Calculated properties

Compound; Space group; Functional; Remark; E_form [eV per atom]
BiSbSeTe2; P2/m; HSE06+D3(BJ); -; -0.26
ScPtZn; Cmcm; r²SCAN+D3(BJ)+SOC; -; -1.01
VRu3; Pm-3m; r²SCAN; -; -0.09
Ni2AuAg3; P4/mmm; GGA-PBEsol; -; 0.18
PdAg2; P-3m1; SevenNet-0 (machine-learned potential); -; -0.02
In5N4Sb; I-4; r²SCAN; -; 0.06
Cs2KIn2I5; C2/m; N12; -; -1.02
BeGaB; F-43m; r²SCAN; -; 0.15
Nb2TiSiC4; P3m1; r²SCAN; -; -0.14
Cd4Sb3AsBr4; Cm; MS1; doubtful: it includes the strain energy of another functional's geometry; -0.41
AgAuZnGeSe4; I-4; HSE; -; -0.37
GaB2N2As; P3m1; HSE; doubtful: it includes the strain energy of another functional's geometry; -0.05
Sr2LuBiO6; C2/m; r²SCAN; -; -2.67
LaLuScAu3; I4/mmm; vdW-DF-C09; doubtful: it includes the strain energy of another functional's geometry; -0.79
Ga5P2As2Sb; R3m; vdW-DF3-opt1; doubtful: it includes the strain energy of another functional's geometry; -0.27
MgZr6Sn; P-6m2; PET-OMAD-S (machine-learned potential); -; -0.21